BaAl₃ (#63)
functional: r²SCAN
volumetric mass density: 3.45 g/cc
decomposition energy ΔEd (compound minus competing phases): 28 meV per atom
cohesive energy (E_coh): 3.46 eV atom⁻¹
electronic DOS g(EF): 0.40 per eV per atom